DFT-PBEsol predicts that anatase TiO2 with 1 Ga for Ti and 1 P for Ti in 8 formula units (lowest arrangement found, stress-free) (remark: the same calculation in r2SCAN+rVV10 missed its lab check; these methods wrongly put other TiO2 phases below rutile) has an energy difference ΔE relative to the rutile structure of -40.8 meV per formula unit.